DFT results

At the r2SCAN+rVV10 level, free-standing defect-free h-BN monolayer with one Au adatom, at 6% biaxial tensile strain (remark: not checked against measurements) shows a penetration barrier through the sheet from the landing site of 5.61 eV.